At the r2SCAN level, orthorhombic Zr-Co-Ni compound Zr6Co5Ni [Immm, #71] shows a formation enthalpy of -0.31 eV per atom.